ordered W0.25Mo0.75STe [P-6m2, hexagonal], neutral molybdenum-site vacancy (V_Mo) (next to 6 Te), 48-atom host supercell, chemical potentials taken from the elemental phases; rVV10 (remark: doubtful); defect formation energy: 2.22 eV
Cs4Au2AsBi [Amm2, orthorhombic], neutral arsenic-site vacancy (V_As), 32-atom simulation cell; HSE06; calculated gap between filled and empty levels: 0.000 eV; largest spin moment on one atom: 0.039 μB
Ti-Ir compound Ti4Ir3, (10-10) slab, approx. thickness 13 Å, Zr instead of the outermost Ti; r2SCAN; calculated band gap: 0.00 eV
ordered In0.5Ga0.5Sb [Pmn21, orthorhombic]; PET-MAD-S 1.6 (machine-learned potential); volume: 31.9 Å³/atom
GaSF [Pnnm, orthorhombic], two-dimensional crystal, 3-layer-thick film; HSE06+D3; calculated smallest direct gap: 4.875 eV
LiSc2BiO6 (lithium scandium bismuth oxide) [R3, rhombohedral]; PBEsol; static permittivity: 17.3
Nb-Ru-Al compound Nb3Ru4Al [P4/mmm, tetragonal], (1 1 0) surface plane, 10.8 Å thick; HISS; calculated band gap: 0.00 eV
VFeSb (vanadium iron antimonide) [P63/mmc, hexagonal]; PBEsol+DMFT; largest lasting moment of a d shell in the paramagnet: 0.660 μB; largest instantaneous moment of a d shell: 2.022 μB; mass enhancement of the quasiparticles: 1.694
Ta3ZnC2 [P63/mmc], Ti substituting for Ta (6-fold site), 1 in 24; HSE06; density of states within about 0.4 eV of the Fermi level: 0.298 states/eV per atom
BaC2 (barium carbide) [C2/c, monoclinic], cesium substitutional on barium (Cs_Ba), x_Cs = 25%; r2SCAN; calculated widest gap near the Fermi level: 2.618 eV; calculated gap between filled and empty levels: 0.000 eV
MnCu3Te4 (manganese copper telluride) [P-43m, cubic], neutral manganese-site vacancy (V_Mn), 32-atom simulation cell; PBEsol; density of states within about 0.4 eV of the Fermi level: 0.619 states/eV per atom; spin polarisation near the Fermi level: 13.91 %; net spin moment of the cell: 7.508 μB; largest spin moment on one atom: 3.099 μB
gupeiite (triiron silicide); PBEsol+DMFT; largest lasting moment of a d shell in the paramagnet: 2.354 μB; largest instantaneous moment of a d shell: 2.617 μB